Simulation summary

[r2SCAN-D4//ωB97X-D3(BJ)] SiF2⁻ formation through loss of neutral CF3 in DEA to gaseous Si(CF3)F2 (remark: not checked against measurements): 0 K thermochemical limit for the reaction = 1.07 eV
[optB88-vdW//rev-vdW-DF2] the reaction Ta(CH3O)2(NH3)* → Ta(CH3O)(NH3)* + CH3O* on N-terminated ε-TaN(10-11) (remark: the same calculation in rev-vdW-DF2 missed its lab check): activation barrier relative to the adsorbed reactant = 0.77 eV